DFT results

Q: What does PBEsol give for TaNbN2 (Fmmm) (remark: doubtful: the cell and its end members may not have kept one structure)?
A: The energy of mixing from NbN and TaN in the Pm-3m structure is -3.203 meV/atom.